DFT results

BaSnAs (P4/nmm) by r2SCAN+rVV10 → energy width ΔE of the hyperbolic window 0.52 eV, ⟨ε2^inter⟩ (800–2500 nm) 4.9
SrCa2SiO (P4/mmm) by DFT (r2SCAN) → CIE 1976 lightness 65, CIELAB a* 1, CIELAB b* (+ yellow, − blue) -3, CIE 1976 a,b chroma 3
Sc3Mg2In3 (Immm) by DFT (r2SCAN) → mean net atomic charge of Sc from Bader analysis 1.17 e, mean net atomic charge of Mg from Bader analysis 1.22 e, mean net atomic charge of In from Bader analysis -1.98 e
barium tetrathiophosphate (P3̄m1) by GW (G0W0@r2SCAN) → theoretical energy gap 3.7 eV
LaRhPdAu (Pmmm) by DFT (r2SCAN) → unscreened plasma frequency 4.38 eV, rms band velocity at the Fermi level 6.20 ×10⁵ m/s, resistivity–mean free path product (ρλ) 17.7 ×10⁻¹⁶ Ω m², smallest principal plasma frequency 4.19 eV, ωp,max 4.63 eV, resistivity–mean free path product along the best axis 16.2 ×10⁻¹⁶ Ω m²
Sc₅Rh₂Al₄ (Pbam) by DFT (r2SCAN) → orbital-resolved DOS at EF for Sc 3d (eV⁻¹ per Sc atom) 0.55, orbital-resolved DOS at EF for Rh 4d (eV⁻¹ per Rh atom) 0.28, orbital-resolved DOS at EF for Al 3p (eV⁻¹ per Al atom) 0.37
CaLaMnRuO₆ (Pc) by r2SCAN+U → electric field gradient Vzz at Ru 1.56 ×10²¹ V/m², Ru-site field-gradient asymmetry parameter 0.37, magnitude of the Ru quadrupole coupling constant 17.3 MHz, highest Ru NQR frequency 5.07 MHz
Tl₂U₃NpO₁₂ (R3̄m) by r2SCAN+U → electron occupation of the 6s subshell per thallium atom 1.9, occupied Tl 6s band centre relative to the VBM -3.82 eV, electron occupation of the 6p subshell per thallium atom 0.4, occupied Tl 6p band centre relative to the VBM -3.02 eV, electron occupation of the 6d subshell per uranium atom 1.7, occupied U 6d band centre relative to the VBM -4.03 eV